Simulation summary

We ran r²SCAN on the (100) surface of ZrTiPd (space group I4mm) (7.9-Å-thick slab) and found that its average DOS within approximately ±0.2 eV of the Fermi level is 0.889 states/eV per atom.

We ran r2SCAN+SOC on a neutral Sr-on-Pt antisite (SrPt) in SrPt2Cd4 (space group P4_2/mnm) (28-atom simulation cell) and found that its average DOS within approximately ±0.4 eV of the Fermi level is 0.365 states/eV per atom.

We ran r²SCAN on a W dopant on a Mo site (WMo) in Nb2MoCu (space group P4/mmm) (1 in every 8 substituted) and found that its a-axis lattice constant is 3.260 Å, its c-axis length is 5.981 Å, its mean dopant-site bond length (CN = 14) is 2.934 Å and its change in average atomic volume is 0.090 %.

We ran HSE06 on a neutral I vacancy (site 1 of 3) in TlIn4I5 (space group Immm) (30-atom cell) and found that its calculated largest gap near E_F is 1.370 eV, its calculated occupied-unoccupied gap is 0.295 eV, its total magnetic moment per cell is 1 μ_B and its largest local spin magnetic moment μ_spin is 0.073 μ_B.

When Ca substituting for Sn in Cd2SnO4 (space group Pbam) (1 in 4) is calculated with r²SCAN, the total magnetic moment per cell is 2 μ_B and the largest local spin magnetic moment μ_spin is 0.243 μ_B.

We ran HSE06 on an Ag dopant on an Ir site (AgIr) in Ir2ZnAl (space group P4/mmm) (1 in every 16 substituted) (remark: doubtful: it includes the strain energy of another functional's geometry) and found that its ΔE_sub is 1.43 eV.

When NbV2W9 (space group Immm) is calculated with PBEsol (remark: doubtful: the average over energy may be far from the value at the Fermi level itself, and can even change the other way), the average DOS within approximately ±0.4 eV of the Fermi level is 0.447 states/eV per atom.

When a neutral missing Mn atom (VMn) in L21 Ni2MnIn (32-atom simulation cell) is calculated with PBEsol, the mean outward relaxation of the nearest neighbours around the defect is 0.043 Å and the largest displacement of a host atom is 0.049 Å.

We ran LDA on the (100) surface of HfPdCuSi2 (space group I-4m2) (5.6-Å-thick slab) and found that its calculated band-gap energy is 0.00 eV.

We ran r²SCAN on TiPd3Zn4 (space group P4/mmm) and found that its average DOS within approximately ±0.4 eV of the Fermi level is 0.480 states/eV per atom.

We ran PBEsol on Na substituting for Mg in MgTe (space group F-43m) (1 in 16) and found that its largest local spin magnetic moment μ_spin is 0.085 μ_B.

We ran PBEsol on the (11-20) surface of ZrTiAs2 (space group P6_3mc) (7.4-Å-thick slab) and found that its average DOS within approximately ±0.2 eV of the Fermi level is 0.709 states/eV per atom.

When the (10-10) surface of ScAgSe2 (space group P-3m1) (13.4-Å-thick slab) is calculated with MVS, the calculated lowest direct bandgap is 1.353 eV.

When substitutional Be (BeSi) (site 3 of 3) in open-framework elemental silicon (Si24) (1 in every 36 substituted) is calculated with PBEsol, the calculated occupied-unoccupied gap is 0.000 eV.

We ran r²SCAN on CoPdNi2 (space group I-4m2) and found that its net magnetic moment μ is 0.92 μB/atom.

When the (001) surface of ScHfAg (space group Pnma) (6.0-Å-thick slab) is calculated with HSE06, the average DOS within approximately ±0.2 eV of the Fermi level is 1.190 states/eV per atom.